Formula  Space group  System  Method  Free-to-bound emission linewidth at 300 K (electron capture in charge state +1) [eV]
titanite (calcium titanium silicate)  No. 15  silicon on the titanium site (SiTi)  r²SCAN with HSE06 band edges  0.81